Computed values

Q: What does HSE06-D3(BJ)//r²SCAN+rVV10 give for the reaction SiMe3(NMe2) → SiMe3* + NMe2* (opening one of the surface's Si-O bonds; SiMe3(NMe2) = (dimethylamino)trimethylsilane) on α-cristobalite SiO2(101) with 4.9 OCH3 per nm² (1.63 nm² cell) (remark: r2SCAN+rVV10 missed its lab check on barriers; a lower path may exist; a lower, reacted state exists)?
A: The activation barrier (from the adsorbed state) is 3.29 eV.

Task: estimate the HSE06-D3(BJ)//r²SCAN+rVV10 with a CCSD(T) cluster correction result for the etch step (*Si)SiF3 + HF(g) → *SiH + SiF4(g) (HF breaking the last Si-Si back bond; once the site has reacted with 2 HF) on H-covered Si(110) with one adatom bound to each topmost Si (simulation box with 1.25 nm² in-plane area) (remark: r2SCAN+rVV10 missed its lab check on barriers).
Answer: activation barrier (from the adsorbed state) 1.91 eV and transition-state energy (relative to the separated reactants) 1.74 eV